DFT results

| Compound | Space group | Theory | Result |
|---|---|---|---|
| BeSiP2 | I-42d | HSE06 | magnetic moment 0.0 Bohr magnetons per atom |
| half-Heusler RuVSb | - | r²SCAN+rVV10 | V/N 18 Å3/atom |